DFT results

## Cu1 Pt2 Sc1 [Pmmm, no. 47]
r2SCAN meta-GGA results
ε′(633 nm): -1.9
imaginary permittivity ε″ at 633 nm: 24